Formula & Case & Functional & Remark & QCC C_Q for In-115 [MHz] \\
\hline
indium zinc oxide (amorphous, 5 In per 1 Zn) & In atom (bonded to 5 O; to 6 O without the defect; 2.47 Å from the defect) at an O vacancy holding one H (charge +1; as H on metal; the missing O was bonded to 2 In and 1 Zn; nearest metals Zn at 1.9 Å, In at 2.2 Å, In at 2.5 Å, Zn at 3.2 Å and In at 3.2 Å) & HSE06 on r2SCAN geometries & such values missed their lab check, which had only other elements; a learned potential made the glass & -292 \\